First-principles data

crystal & space group & method & remark & mixing energy relative to CaCr2O6 and CaMo2O6 in the C2/m structure [meV atom⁻¹] \\
\hline
CaCrMoO6 & Cm & mBEEF & doubtful: it includes the strain energy of another functional's geometry & -38.18 \\